Simulation summary

formula	symmetry	system	theory	energy relative to the unstrained cell [meV/atom]	mean in-plane stress, positive in tension [GPa]
CrCl2	Pnn2	-2.4% biaxial strain in (001), no Poisson relaxation	SevenNet-0 (machine-learned potential)	3.807	-0.987
WS2	P63/mmc	(0001)-plane biaxial strain: +1.5%	PBE+D3(BJ)	7.184	4.290